First-principles data

When TiSO5 (Pnma) is calculated with GGA-PBE (remark: doubtful), the hole effective mass (harmonic mean over directions) is 1.746 m0.
When TaCaO<sub>3</sub> (Pm-3m) is calculated with GGA-PBEsol, the cell volume per atom is 12.7 Å³ per atom.
When CoIr (R-3m) (+0.5% biaxial strain in the (0001) plane) is calculated with MACE-MPA-0 (machine-learned potential), the cell volume per atom is 13.1 Å³ per atom.
We ran GGA-PBEsol on YSc<sub>2</sub>N<sub>3</sub> (P-3m1) and found that its ΔE<sub>f</sub> is -1.98 eV per atom.
When a nanosheet of GeSSe is calculated with GGA-PBEsol (remark: doubtful: it includes the strain energy of another functional's geometry), the ΔE<sub>f</sub> is -0.20 eV per atom.
When MoW (Cmme) (+1.6% biaxial strain in the (001) plane) is calculated with SevenNet-0 (machine-learned potential), the E<sub>strain</sub> is 3.358 meV/atom and the average in-plane stress (tensile positive) is 1.763 GPa.
We ran PBE+U on LuAgMnO4 (Pbcm) and found that its ΔE<sub>f</sub> is -2.24 eV per atom.
When ZrHfC<sub>2</sub> (P4/mmm) (-2.4% uniaxial strain along [001]) is calculated with GGA-PBEsol, the mean lateral strain ε<sub>lat</sub> is 0.437 %.
We ran SevenNet-l3i5 (machine-learned potential) on In2GeSiO7 (Cm) (+1.5% shear strain between [100] and [010]) and found that its E<sub>strain</sub> is 0.408 meV/atom and its stress in shear is 0.675 GPa.
When Co<sub>5</sub>Pd<sub>3</sub>Si<sub>8</sub> (Cm) is calculated with GGA-PBE, the ΔE<sub>f</sub> is -0.53 eV per atom.
When WNbO<sub>4</sub> (Pmn2<sub>1</sub>) is calculated with GGA-PBEsol, the cell volume per atom is 11.3 Å³ per atom.
We ran GGA-PBE on cubic VSrO<sub>3</sub> (Pm-3m) (spins alternating (111) planes) (remark: doubtful) and found that its total magnetic moment per atom is 0.00 Bohr magnetons per atom.
We ran r2SCAN meta-GGA on Zn<sub>4</sub>GeSiO<sub>8</sub> (I-4) (remark: doubtful: it includes the strain energy of another functional's geometry) and found that its ΔE<sub>f</sub> is -2.01 eV per atom.
We ran GGA-PBEsol on SnLi<sub>4</sub>CO<sub>6</sub> (C2) (at 16 GPa) and found that its cell volume per atom is 8.9 Å³ per atom.
We ran GGA-PBEsol on CuAu-ordered AlGaN2 (P-4m2) (+2% biaxial strain in the (001) plane, other dimensions held) and found that its E<sub>strain</sub> is 11.34 meV/atom and its average in-plane stress (tensile positive) is 7.984 GPa.
We ran GGA-PBEsol on 2H-SiC (P63mc) (-1.2% uniaxial strain along [1-100]) and found that its a-axis length is 3.052 Å, its unit cell dimension c is 5.055 Å, its ρ is 3.242 g/cm3, its mean nearest-neighbour distance is 1.873 Å, its shortest center-to-vertex distance in the C coordination polyhedron is 1.873 Å and its maximum first-shell bond length around carbon is 1.897 Å. Measurements on unstrained SiC (2H (wurtzite), P63mc) find a = 3.08, c = 5.05 Å. Measurements on unstrained SiC (2H wurtzite, P63mc) find a density of 3.2 g/cm³ (single crystal, X-ray density, X-ray diffraction).
When AsBrHg$_2$ (R$\bar{3}$m, #166) (cell parameters taken from Hg$_2$PBr) is calculated with GGA-PBE, the average DOS within approximately ±0.2 eV of the Fermi level is 0.345 states/eV per atom and the average electron speed at the Fermi level is 6.557 10⁵ m/s.
We ran GGA-PBE on MgAlCH (P4/mmm) (+1.5% uniaxial strain along [110]) and found that its average DOS within approximately ±0.2 eV of the Fermi level is 0.105 states/eV per atom.
We ran GGA-PBEsol on a sheet of BiPN2F2 and found that its electron affinity is 2.73 eV.
When Mo<sub>2</sub>Ta<sub>2</sub>Se<sub>7</sub>Te (Pm) is calculated with PBE+D3(BJ), the ρ is 8.096 g/cm3, the mean nearest-neighbour distance is 2.573 Å, the a-axis length is 5.854 Å, the b lattice parameter is 3.339 Å, the unit cell dimension c is 12.95 Å and the conventional-cell β is 90.13 deg.
We ran r2SCAN meta-GGA on TiTa<sub>5</sub>N<sub>3</sub> (Cm) and found that its cell volume per atom is 13.1 Å³ per atom.
When NbTa<sub>2</sub>Si<sub>6</sub> (C222) is calculated with MACE-MPA-0 (machine-learned potential), the ΔE<sub>f</sub> is -0.51 eV per atom.
When NbZrHf<sub>2</sub>O<sub>8</sub> (Pmm2) (+2% biaxial strain in the (001) plane) is calculated with GGA-PBEsol, the average in-plane stress (tensile positive) is 11.42 GPa.
When MgTe<sub>3</sub> (P-42<sub>1</sub>m) is calculated with PET-OMat-S (machine-learned potential) (remark: without LO-TO splitting), the highest Γ-point phonon frequency is 226 cm⁻¹.
When SnGeO4 (Cmmm) (-1.2% uniaxial strain along [010]) is calculated with PET-OMat-S (machine-learned potential) (remark: without LO-TO splitting), the highest Γ-point phonon frequency is 754 cm⁻¹.
When InSc<sub>2</sub>YN<sub>4</sub> (I4/mmm) (-4.5% uniaxial strain along [110], other dimensions held) is calculated with mBJ, the computed VBM–CBM gap is 1.28 eV.
When Ge<sub>3</sub>Si<sub>3</sub>N<sub>8</sub> (Cc) (+0.75% biaxial strain in the (001) plane) is calculated with GGA-PBE, the maximum first-shell bond length around silicon is 1.779 Å and the out-of-plane strain normal to (001) is -0.437 %.
We ran r2SCAN meta-GGA on VTiGe<sub>4</sub> (F222) (+1% uniaxial strain along [010]) and found that its average DOS within approximately ±0.2 eV of the Fermi level is 0.431 states/eV per atom, its E<sub>strain</sub> is 1.148 meV/atom and its σ<sub>uniaxial</sub> (tensile > 0) is 2.205 GPa.
We ran HSE06@PBE on tetragonal ZrOS (P4/nmm) (+1% uniaxial strain along [110]) and found that its computed VBM–CBM gap is 1.81 eV.
We ran r²SCAN+rVV10 on a nanosheet of SnTiS<sub>3</sub>Se (+1% biaxial strain in its plane) and found that its workfunction is 6.07 eV.
We ran SevenNet-0 (machine-learned potential) on TaTiC<sub>2</sub> (R-3m) (-0.8% uniaxial strain along [1-100]) and found that its E<sub>strain</sub> is 0.669 meV/atom and its σ<sub>uniaxial</sub> (tensile > 0) is -2.496 GPa.
We ran GGA-PBE on Ti<sub>2</sub>SiGe (Immm) and found that its average DOS within approximately ±0.2 eV of the Fermi level is 0.647 states/eV per atom and its average electron speed at the Fermi level is 3.295 10⁵ m/s.